Simulation summary

When F on the O site neighboring a Zr vacancy in HZO [Pc, no. 7] (polar orthorhombic polymorph, (001) planes occupied alternately by hafnium and zirconium, defect of net charge -3 at the oxygen position 2.04 to 2.16 Å from 2 Zr and 2.13 Å from 1 Hf) is calculated with DFT-r2SCAN (remark: such values missed their lab check, which had only other elements; the frozen core may make Hf's shifts 10 to 20% too large), the Hf 4f EB(defective) − EB(pristine) in the initial-state picture for an atom 2.8 Å from the defect centre is -0.18 eV and the Hf 4f EB(defective) − EB(pristine) in the initial-state picture for an atom 4.1 Å from the defect centre is -0.73 eV.

We ran DFT-r2SCAN on a N interstitial defect in baddeleyite-type hafnium dioxide (charge state +3) (remark: such values missed their lab check, which had only other elements; the frozen core may make Hf's shifts 10 to 20% too large) and found that its Hf 4f EB(defective) − EB(pristine) in the initial-state picture for an atom 2.5 Å from the defect centre is 0.58 eV, its Hf 4f EB(defective) − EB(pristine) in the initial-state picture for an atom 2.7 Å from the defect centre is 1.03 eV, its Hf 4f EB(defective) − EB(pristine) in the initial-state picture for an atom 2.9 Å from the defect centre is 0.76 eV, its Hf 4f EB(defective) − EB(pristine) in the initial-state picture for an atom 3.0 Å from the defect centre is 0.77 eV and its initial-state chemical shift of the Hf 4f binding energy with respect to the defect-free host, averaged over 2 atoms located 3.3 Å from the center of the defect is 0.86 eV.